Calculated properties

According to r2SCAN meta-GGA, the a-HfO₂–crystalline RuTa interface, interfacial oxygen 2 nm⁻² (remark: a learned potential made the glass) has a vacuum WF of the gate electrode with the dielectric removed of 4.678 eV and an unrelaxed work of adhesion of 3.275 J m⁻². According to r2SCAN meta-GGA, the a-HfO₂–crystalline Os₃Cu interface, interfacial oxygen 2 nm⁻² (remark: a learned potential made the glass) has a vacuum WF of the gate electrode with the dielectric removed of 5.580 eV and an unrelaxed work of adhesion of 1.724 J m⁻². At the r2SCAN meta-GGA level, crystalline VAlN2 on amorphous Al2O3 with 2 O/nm² between them (remark: a learned potential made the glass) shows a vacuum WF of the gate electrode with the dielectric removed of 4.873 eV and an unrelaxed work of adhesion of 3.317 J m⁻². At the r2SCAN meta-GGA level, crystalline TiC on amorphous HfSiO4 with 4.5 O/nm² between them (remark: a learned potential made the glass) shows a vacuum WF of the gate electrode with the dielectric removed of 4.652 eV. At the r2SCAN meta-GGA level, the a-ZrO₂–Co₃Ni interface (remark: a learned potential made the glass) shows a vacuum WF of the gate electrode with the dielectric removed of 4.361 eV and an unrelaxed work of adhesion of 1.993 J m⁻². According to r2SCAN meta-GGA, the a-ZrO₂–Nb₃Cu interface (remark: a learned potential made the glass) has a vacuum WF of the gate electrode with the dielectric removed of 3.872 eV and an unrelaxed work of adhesion of 2.938 J m⁻². At the r2SCAN meta-GGA level, the a-HfO₂–CoTc interface (remark: a learned potential made the glass) shows a vacuum WF of the gate electrode with the dielectric removed of 4.309 eV and an unrelaxed work of adhesion of 2.502 J m⁻². According to r2SCAN meta-GGA, the a-Al₂O₃–crystalline AlTi interface, interfacial oxygen 2 nm⁻² (remark: a learned potential made the glass) has a vacuum WF of the gate electrode with the dielectric removed of 4.143 eV and an unrelaxed work of adhesion of 1.992 J m⁻².